Calculated properties

| Formula | Space group | Case | Theory | Remark | Result |
|---|---|---|---|---|---|
| MgY6Ru5 | Immm | - | MACE-MPA-0 (machine-learned potential) | - | volume 20.7 Å³/atom |
| PbSn4SeTe4 | I4/mmm | - | SevenNet-0 (machine-learned potential) | - | energy of formation -0.37 eV/atom |
| Mg4Zr2Ag3AuGa4 | Pm, #6 | - | r2SCAN meta-GGA | - | volume 19.0 Å³/atom |
| ScIn2CrO6 | R3 | - | AM05 | - | energy of formation -2.20 eV/atom |
| V2Ru | P-3m1, #164 | (11-20) slab, 8.4 Å film | r2SCAN meta-GGA | - | density of states within about 0.2 eV of the Fermi level 0.935 states/eV per atom |
| TaWN2 | Cmc2_1, #36 | Sb on the Ta site, 1 in 8 | r2SCAN meta-GGA | - | lattice constant a 5.813 Å; lattice constant b 5.838 Å; lattice constant c 5.048 Å; mean distance from the doped site to its 6 nearest neighbours 2.376 Å; change in volume per atom 2.300 % |
| Ti4Ru5Si | P4/mmm, #123 | neutral Si-on-Ru antisite (site 3 of 3), 40-atom cell | r2SCAN meta-GGA | - | largest shift of a host atom 0.222 Å |
| HfFeGe | P4/nmm, #129 | (001) slab, 18.7 Å film | DFT-LDA | - | density of states within about 0.2 eV of the Fermi level 0.427 states/eV per atom |
| NiB2O4 | C2/c, #15 | Br on the O site (site 1 of 2), 6.25% Br | r2SCAN meta-GGA | not the ground state | lattice constant a 10.35 Å; lattice constant b 5.679 Å; lattice constant c 4.693 Å; mean distance from the doped site to its 2 nearest neighbours 2.199 Å; change in volume per atom 16.26 % |
| Ba2GaAsP | Pmmn, #59 | - | r2SCAN meta-GGA | - | lattice constant a 4.538 Å; lattice constant b 8.596 Å; lattice constant c 7.962 Å; density 4.814 g/cm³; mean distance to the nearest neighbour 2.802 Å; shortest distance between two atoms 2.419 Å |
| AlGa3Bi4S8 | P-1, #2 | - | DFT (PBEsol) | - | volume 22.1 Å³/atom |
| Mg2LaSnGe | I4mm, #107 | - | PET-MAD-S 1.6 (machine-learned potential) | - | elastic constant C44 25.17 GPa; Poisson's ratio (Hill average) 0.281; longitudinal speed of sound in a polycrystal 4.502 km/s; transverse speed of sound in a polycrystal 2.486 km/s; elastic Debye temperature 284.4 K |
| ZrTaC2 | Pmmn, #59 | (010) slab, 9.1 Å film | HSE06 hybrid DFT | - | theoretical band gap 0.00 eV |
| ScZrN2 | R-3m, #166 | (11-20) slab, 6.4 Å film | DFT (PBEsol) | - | density of states within about 0.2 eV of the Fermi level 0.467 states/eV per atom |
| NbTi3O8 | Pmm2, #25 | neutral missing Ti atom (site 3 of 3), 24-atom cell, from the pure elements | HSE06 hybrid DFT | doubtful: it includes the strain energy of another functional's geometry | defect formation energy 10.91 eV |
| HfNiSi2 | P4/nmm | Ag substituting for Ni, 1 in 8 | r2SCAN meta-GGA | - | lattice constant a 3.683 Å; lattice constant c 8.848 Å; mean distance from the doped site to its 12 nearest neighbours 2.685 Å; change in volume per atom 1.600 % |
| Fe3Al2 | Fdd2, #43 | (010) slab, 6.1 Å film | DFT (PBEsol) | doubtful: the cells may differ in a second way, such as a distortion that only some of them made, so their differences needn't come from the stated change | net moment 1.20 μB/atom |
| Ni3Al | Pmmn, #59 | (001) slab, 8.6 Å film | HSE06 hybrid DFT | - | density of states within about 0.2 eV of the Fermi level 0.430 states/eV per atom |
| Sr2Pb | Pnma | (001) surface, 10.1 Å film | HSE06 hybrid DFT | - | electron affinity 2.48 eV |
| La4Ti3O12 | R-3, #148 | Ba on the La site (6-fold site), 1 in 12 | r2SCAN+SOC | doubtful: it includes the strain energy of another functional's geometry | substitution energy 4.30 eV |
| HfPtPd2 | I4/mmm | (100) surface, 9.9 Å film | DFT-LDA | - | density of states within about 0.2 eV of the Fermi level 0.396 states/eV per atom |
| InCoF6 | R-3 | Zn substituting for In, 1 in 4 | r2SCAN meta-GGA | doubtful: the run may have ended in a false, metastable or unconverged electronic or spin state | density of states within about 0.4 eV of the Fermi level 0.239 states/eV per atom; spin polarisation near the Fermi level -81.79 % |
| Ga2TeSe | C2/m, #12 | isolated sheet, 1 layer | MS0 | - | hole mass (harmonic mean over directions) 2.897 m_e |
| SrReO3 | C2/m, #12 | - | HSEsol+SOC | - | mean electron mass 1.79 m_e |